{"formula": "NaTcO(PO4)", "sg": "C2/c", "xc": "r2SCAN shifted to the HSE06 gap", "long-wavelength index of refraction": 2.11, "high-frequency dielectric constant ε∞": 4.46, "index of refraction at 589 nm": 2.29, "long-wavelength Δn": 0.681, "optical birefringence at 589 nm": 0.979, "energy at which direct absorption first reaches 1 per micrometre [eV]": 2.62}
{"formula": "Sr3Ag2In", "sg": "P4/mmm, no. 123", "xc": "r2SCAN meta-GGA", "L* value": 77, "colour parameter a*": -7, "yellowness (b*)": 3, "chroma (C*ab)": 7}
{"formula": "HfTa2Al2", "sg": "P4/mbm, no. 127", "xc": "r2SCAN meta-GGA", "L* value": 72, "colour parameter a*": 1, "yellowness (b*)": -3, "chroma (C*ab)": 3}
{"formula": "Ti4GeSiN2", "sg": "P-6m2, no. 187", "xc": "r2SCAN meta-GGA", "interband ε2 at 3 eV": 14, "interband ε2 at 5 eV": 11}
{"formula": "Tl2PdCl4", "sg": "P4/mmm, no. 123", "xc": "r2SCAN+rVV10", "n-type DOS effective mass [m0]": 1.1, "Nc at 300 K [per cm³]": 3e+19, "spacing of the two lowest CBs [eV]": 2.86, "hole effective mass mp* [m0]": 0.59, "DOS effective mass m*_DOS (holes) [m0]": 0.58, "effective density of states in the valence band at 300 K [per cm³]": 1.1e+19}
{"formula": "Cs2KLuF6", "sg": "I4/m", "xc": "r2SCAN shifted to the HSE06 gap", "energy at which direct absorption first reaches 1 per micrometre [eV]": 8.79, "computed E_onset − Eg [eV]": 0.26, "energy at which direct absorption first reaches 10 per micrometre [eV]": 10.42, "coefficient of direct absorption for 589 nm light [per μm]": 0.00, "maximum theoretical PV efficiency for a 0.5-micrometer-thick absorber (direct absorption only) [%]": 0.0}
{"formula": "TlOs(PO4)2", "sg": "P-3, no. 147", "xc": "r2SCAN meta-GGA", "electron eff. mass (ab plane) [m0]": 2.7}
{"formula": "Ca6Pd2Ga", "sg": "Immm", "xc": "r2SCAN meta-GGA", "ΔEf [eV atom⁻¹]": -0.46}
{"formula": "Pd3AuSb6Te2", "sg": "R-3, no. 148", "case": "Mössbauer hyperfine parameters of 121Sb", "xc": "r2SCAN meta-GGA", "δIS (Sb, rel. to InSb) [mm/s]": -1.54, "Sb quadrupole interaction eQV_zz [mm/s]": -2.49, "antimony electric field gradient (Vzz) [×10²¹ V/m²]": 5.67, "antimony electric field gradient (EFG) asymmetry parameter": 0.93}
{"formula": "ScCu5Au6", "sg": "Cmmm", "xc": "r2SCAN meta-GGA", "optical absorption per unit volume of a small spherical particle in water between 400 and 700 nm [μm²/μm³]": 18, "optical absorption per unit volume of a small spherical particle in water between 700 and 1350 nm [μm²/μm³]": 4.2}
{"formula": "Ag5Pb2O6", "sg": "P-31m, no. 162", "xc": "r2SCAN meta-GGA", "unscreened free-carrier plasma energy ħω_p [eV]": 2.43, "lowest bare plasma energy over all polarisations [eV]": 1.96, "lowest plasmon energy ħω_pl [eV]": 0.95, "interband transition threshold [eV]": 1.76, "width Δ(ħω) of the transparency band above the plasmon [eV]": 0.81, "solar energy absorption of an opaque layer [%]": 74}
{"formula": "TiNb3Mn4", "sg": "P4/mmm, no. 123", "xc": "r2SCAN meta-GGA", "mean Bader basin volume V_Bader of Ti [Å3]": 10.0, "mean Bader basin volume V_Bader of Nb [Å3]": 14.2, "mean Bader basin volume V_Bader of Mn [Å3]": 14.7}
{"formula": "Fr2VI6", "sg": "R-3m, no. 166", "xc": "r2SCAN+U+rVV10", "DOS at the Fermi level [per eV per atom]": 1.20}
{"formula": "Bi2AlSe4Br", "sg": "C2/m", "xc": "r2SCAN shifted to the HSE06 gap with spin–orbit coupling", "computed E_onset − Eg [eV]": 0.21, "energy at which direct absorption first reaches 10 per micrometre [eV]": 2.08, "coefficient of direct absorption for 589 nm light [per μm]": 11, "maximum theoretical PV efficiency for a 0.5-micrometer-thick absorber (direct absorption only) [%]": 24.5}
{"formula": "Y6MgTe8", "sg": "Fm-3m", "xc": "r2SCAN+rVV10", "interband ε2 at 0.5 eV": 2.3, "interband ε2 at 0.75 eV": 1.3, "interband ε2 at 1 eV": 3.0, "interband ε2 at 1.25 eV": 5.0, "interband ε2 at 1.5 eV": 2.8, "interband ε2 at 2 eV": 1.4}
{"formula": "Y3AgIn", "sg": "Cmcm, no. 63", "xc": "r2SCAN meta-GGA", "ΔEf [eV atom⁻¹]": -0.38}